Calculated properties

When $\mathrm{Pd_{Mo}}$ in hexagonal molybdenum gallium carbide (Mo$_2$Ga$_2$C) [P6$_3$/mmc, hexagonal] (site fraction 1/16) is calculated with DFT-r2SCAN, the ΔE$_{sub}$ is 0.55 eV.
We ran PET-OMat-S (machine-learned potential) on trigonal strontium lanthanum platinum arsenide (SrLaPt$_2$As$_2$) [P$\bar{3}$m1, trigonal] and found that its elastic constant C$_{44}$ is 26.91 GPa, its polycrystalline Poisson's ratio ν (Hill average) is 0.330, its polycrystalline longitudinal elastic wave velocity v$_l$ is 3.724 km/s, its transverse elastic wave velocity in the polycrystal is 1.875 km/s and its Debye temperature from elastic constants is 218.3 K.